{"compound": "CsGa3", "space_group": "I-4m2", "method": "DFT-PBE", "formation energy per atom [eV atom⁻¹]": -0.17}